DFT results

antiperovskite CdNi3N
functional: r²SCAN
bulk elastic modulus: 203 GPa

GaZn2Rh4V (P4/mmm, tetragonal)
functional: r²SCAN
average V Bader charge: 1.29 e
average Rh Bader charge: -0.69 e
average Zn Bader charge: 0.42 e
average Ga Bader charge: 0.62 e